Simulation summary

When β-SiB₃ (010) on tetragonal copper gallium diselenide (101) is calculated with r2SCAN+rVV10 with HSE06 band edges, the valence offset (film less substrate) is -0.618 eV and the conduction offset (film less substrate) is 0.208 eV.
When cubic cadmium sulfide (110) on monoclinic Ga₄GeO₈ (001) is calculated with r2SCAN+rVV10 with HSE06 band edges, the valence offset (film less substrate) is 2.30 eV and the conduction offset (film less substrate) is 0.165 eV.